Calculated properties

| Formula | Space group | Method | Remark | Result |
|---|---|---|---|---|
| Ca1 O4 Zn3 | R3m, rhombohedral | PBEsol | - | calculated VBM–CBM gap 1.00 eV |
| YNbS4 | P2/c | vdW-DF2 | - | hole effective mass (harmonic mean over directions) 0.471 m0 |
| Mg1 Se3 Ti1 | R3̄, rhombohedral | r2SCAN | without LO-TO splitting | highest phonon wavenumber at q = 0 (without LO–TO splitting) 302 1/cm |
| Ir1 Ta3 | Pm3̄n, cubic | r2SCAN | - | average volume per atom 17.0 Å3/atom |